First-principles data

ordered Mg0.25Zn0.625Cd0.125Se in #119, two solute atoms far from each other | DFT-PBEsol | interaction energy of the pair (negative for attraction) -0.028 eV
ordered LuCuCoAs1.5P0.5 in #5 | DFT-PBEsol | energy of formation -0.6 eV/atom
potassium nickel rhodium chloride (KNiRhCl6) in #149, neutral native Cl interstitial (Cl_i), calculated in a cell of 27 atoms | DFT-HSE06 | calculated widest gap near the Fermi level 2.074 eV | calculated gap between filled and empty levels 1.231 eV | net spin moment of the cell 7 μB | largest spin moment on one atom 1.662 μB
alpha-TeO2 in #92, H dopant on an O site (H_O), 1 in every 16 substituted | DFT-r2SCAN | net spin moment of the cell 1 μB